First-principles data

Within B3LYP, Al₂BP₂As [P3m1] (+1% biaxial strain in (0001), no Poisson relaxation) is found to have a calculated smallest direct gap of 2.486 eV.

Within HSE06, Pt2P3N [P21] is found to have a calculated band gap of 0.81 eV.